Simulation summary

Ca2Rh3IrP4 (P-4m2), 193Ir nuclear gamma resonance (NGR) spectrum | r2SCAN | Ir Mössbauer isomer shift with respect to iridium metal: -0.68 mm/s
C15H13BrO4 (P-1) | HSE06 | calculated energy band gap: 4.89 eV
ErPtAl (Pnma) | r2SCAN | cell volume per atom: 19.1 Å³ per atom
BaAu(HF2)F4 (P-1) | r2SCAN | per-atom electron population of the occupied Ba(5p) states: 6.0 | centre of gravity of the occupied Ba 5p states with respect to the top of the valence band: -9.18 eV | per-atom electron population of the occupied Au(5d) states: 8.6 | centre of gravity of the occupied Au 5d states with respect to the top of the valence band: -2.57 eV | per-atom electron population of the occupied H(1s) states: 0.3 | centre of gravity of the occupied H 1s states with respect to the top of the valence band: -5.76 eV